Computed values

Calculations on NaYSeTe (R3m) with PBEsol yield a lowest optical phonon at the zone centre (negative if imaginary) of 105.8 cm⁻¹, a mean electronic relative permittivity of 7.221, a long-wavelength refractive index (mean over directions) of 2.687 and a birefringence (extraordinary less ordinary index) of -0.456.
Calculations on WCo2B4 (Immm) with PBEsol yield a lowest optical phonon at the zone centre (negative if imaginary) of 156.7 cm⁻¹, an electron-phonon coupling constant λ of 0.153 and an electrons' mean free path at 300 K of 17.43 nm.
With r2SCAN, we obtain for TlLaF4 (P4/mmm) a lowest optical phonon at the zone centre (negative if imaginary) of 56.69 cm⁻¹, a mean lattice thermal conductivity at 300 K of 2.035 W/(m K), a lattice thermal conductivity across the c axis at 300 K of 2.365 W/(m K), a lattice thermal conductivity along the c axis at 300 K of 1.375 W/(m K) and a mean lattice thermal conductivity at 300 K with a single isotope of each element of 2.036 W/(m K).
Calculations on MgCu4Sn (F-43m) (+2% biaxial strain parallel to (001)) with PET-OMAD-S (machine-learned potential) yield a lowest optical phonon at the zone centre (negative if imaginary) of 61.32 cm⁻¹.